Simulation summary

DD-PBE0 on HSE06 geometries gives Co on Zr's site in monoclinic ZrO2 (P21/c) (charge -2, spin 3/2, about C1 symmetry, nucleus: O with 3 Zr at 2.10 to 2.19 Å and 1 Co at 2.32 Å, 2.32 Å from the atom with the most spin) an isotropic hyperfine parameter a for ¹⁷O of -8.71 MHz, an electron–nuclear dipolar coupling constant T for ¹⁷O (A∥ = A_iso + 2T) of -1.79 MHz, a ¹⁷O CQ of -0.92 MHz and an atomic spin population (Voronoi partitioning) of 0.023 electrons.